First-principles data

monoclinic arsenic trisulfide in P2_1/c, monoclinic, nanosheet, 1 monolayer | DFT-LDA | computed direct band gap 2.148 eV; vs experiment: bulk As2S3 (phase not stated): smallest direct gap 2.9 eV (single crystal, 10 K, strong direct-transition edge, optical absorption)